First-principles data

orthorhombic ScAlN2 in Pna2_1
functional: r²SCAN
bulk elastic modulus: 166 GPa

corundum-type Ga2O3
functional: r²SCAN+rVV10
elongation of the Wulff shape: 1
particle flatness (Wulff model): 1.134
area fraction of the dominant facet family in the Wulff shape: 48 %
⟨γ⟩_Wulff: 1.71 J/m^2
E_form (5 nm NP): -2.012 eV per atom
particle sphericity from the Wulff construction: 0.95

monoclinic MnNi3Ge2 in P2_1/m
functional: r²SCAN
rigidity modulus: 38 GPa
Young's modulus: 103 GPa

cubic Tl in Im-3m, spin-restricted
functional: r²SCAN+rVV10
volumetric mass density: 11.69 g/cm3
cohesive energy per atom: 2.35 eV per atom
DOS(E_F): 0.438 per eV per atom
experiment: Tl (hcp, P63/mmc): cohesive energy = 182 kJ/mol, or 1.89 eV per atom (atomisation energy); Tl (β, bcc, Im-3m): density = 11.75 g/cm³ (high-temperature phase, actual measurement temperature unclear)

Al2V2O7 in C2/c
functional: r²SCAN+U
remark: the magnetic order is undecided
maximum local magnetic moment: 0.77 μB
J_s: 0.19 T
energetic preference for ferromagnetism over the lowest-lying alternative ordering: 0.0 meV per magnetic atom

Mg3Pt5 in Cmmm
functional: r²SCAN+rVV10
net spin moment: 0.00 μ_B/atom

tetragonal SrWO4
functional: first-order quasi-harmonic phonons in HSE06 (with r²SCAN's k-mesh correction)
quasi-harmonic atomic volume at 300 K (HSE06): 15.05 Å3/atom
HSE06 share of the thermal expansion from γ > 0 modes offset by γ < 0 modes at 300 K: 0.00 %

orthorhombic YPdAu2 in Pmmn
functional: LDA
volumetric mass density: 13.81 g/cm3
decomposition energy ΔE_d (compound minus competing phases): 5 meV atom⁻¹
DOS(E_F): 0.34 per eV per atom

V2GeC MAX phase
functional: r²SCAN
rigidity modulus: 108 GPa
Young's modulus: 273 GPa

tetragonal Cd4TeSe2S in I-42m
functional: r²SCAN+rVV10
donor level depth E_C − E_D (hydrogenic model): 14.5 meV
donor Bohr radius: 49.3 Å
static dielectric constant for point-charge screening: 10.0

LiGeF5 in C2/c
functional: r²SCAN
mean atomic volume: 12.2 Å3/atom

monoclinic YCuW2O8 in P2/c
functional: r²SCAN
net spin moment: 0.00 μ_B/atom

orthorhombic LaTe3(010) slab in Cmcm
functional: optB86b-vdW
E_surf: 0.20 J/m^2

Zr8Ge7OsO32 in C2
functional: PBE0
mean atomic volume: 10.5 Å3/atom

hexagonal SrRh3Zn2 in P6/mmm
functional: r²SCAN+rVV10
rigidity modulus: 56 GPa
Young's modulus: 148 GPa

rhombohedral In6SnBr8 in R-3
functional: G₀W₀@r²SCAN (with r²SCAN's spin-orbit coupling added)
calculated smallest direct gap from G0W0 with spin-orbit coupling: 3.49 eV
calculated difference between the direct and fundamental band gaps (G0W0+SOC): 0.03 eV

defect chalcopyrite HgGa2Te4 in I-4
functional: r²SCAN
net spin moment: 0.00 μ_B/atom

cubic Hf6Rh7Al16 in Fm-3m
functional: r²SCAN
ΔH_f: -0.86 eV per atom

Zn3AuGaS5 in P1
functional: r²SCAN+rVV10
net spin moment: 0.00 μ_B/atom

triclinic Pb15CuZr16O48 in P1
functional: r²SCAN
remark: the magnetic order is undecided
maximum local magnetic moment: 0.62 μB
J_s: 0.01 T
energetic preference for ferromagnetism over the lowest-lying alternative ordering: 0.0 meV per magnetic atom

monoclinic YZr5N6 in C2/m
functional: GGA-PBEsol
bulk elastic modulus: 252 GPa

tetragonal Tm3Ru2Cd in P4/mmm
functional: r²SCAN
mean atomic volume: 20.7 Å3/atom

tetragonal Ac3VN5 in I4/mcm
functional: r²SCAN
mean atomic volume: 16.5 Å3/atom

Ti8NiZn3 in P4/mmm
functional: r²SCAN
minimum site-exchange energy of two unlike atoms: 0.43 eV